Computed values

We ran LAK on r2SCAN geometries on S-doped InP (F-43m, 7.3×10²⁰ cm⁻³, 3.7% of P sites substituted) (periodic impurity array (q = 0), undoped r2SCAN+rVV10 latt. params., w/o SOC) (remark: the same calculation in HSE06 missed its lab check; the sampled k-points may miss some valleys) and found that its rise of the absorption edge (undoped host with as many electrons in jellium) is 0.917 eV, its optical effective mass (undoped host with as many electrons in jellium) is 0.302 m_e and its unscreened plasma energy (undoped host with as many electrons in jellium) is 1.82 eV.
When a Ga atom (neighbours O at 1.82, 1.88 and 1.90 Å; H at 1.55 Å; nearest metal Ga at 2.96 Å; 1.55 Å from the defect) at an O vacancy holding one H (charge 0; as H on metal; the missing O was bonded to 3 Ga; nearest metals Ga at 1.7 Å, Ga at 1.8 Å, Ga at 2.0 Å, Ga at 3.2 Å and Ga at 3.5 Å) in amorphous Ga-Zn oxide (Ga:Zn = 5:1) is calculated with LAK on r2SCAN geometries (remark: a learned potential made the glass; this form is never the stable one in HSE06), the net s spin on the atom (in its PAW sphere) is 0.006 electrons, the net p spin on the atom (in its PAW sphere) is 0.013 electrons and the net d spin on the atom (in its PAW sphere) is 0.008 electrons.